Simulation summary

NbOsBi (F-43m) by HSE12 (remark: without LO-TO splitting) -> top zone-centre optical mode 188 cm^-1
chalcopyrite ZnGeAs2 (I-42d) by hybrid DFT (HSE06) -> formation enthalpy -0.2 eV per atom [expt.: formation enthalpy -73.2 kJ/mol]
Na2Mg2AsSb (P4mm) by DFT-PBEsol -> electron effective mass m* 0.14 m₀
CuInSSe (I212121) by optB88-vdW -> formation enthalpy -0.5 eV per atom
Pb2MgSnTe4 (R3m) by hybrid DFT (HSE06) -> calculated bandgap energy 0.6 eV
SrZnO2 (P4/mmm) by SevenNet-l3i5 (machine-learned potential) -> formation enthalpy -2.0 eV per atom
Ta3Os2RuFe3Zn3 (Imm2) by DFT-PBEsol -> density 14.07 g/cc, avg. NN distance rNN 2.601 Å, length of lattice vector a 4.259 Å, unit-cell parameter b 12.78 Å, lattice parameter c 6.019 Å, average distance from Ru to its 8 nearest neighbors 2.599 Å
NiAuIn4 (P4/mmm) by vdW-DF-cx (remark: doubtful) -> density of electronic states g(E) within roughly 0.4 eV on either side of the Fermi level 0.415 states/eV per atom
Y2CuSn (P4/mmm) by DFT-PBEsol -> K0 72 GPa
ZrNi2As2 (P-3m1) by DFT (r2SCAN) -> ρ × λ parallel to the c axis 9.970 10⁻¹⁶ Ω m²
Ti3AuRh2 (P4/mmm) by vdW-DF-cx -> calculated bandgap energy 0.0 eV
Ti2PdNi3Al2 (P-4m2) by hybrid DFT (HSE06) -> atomic volume 13 Å³ per atom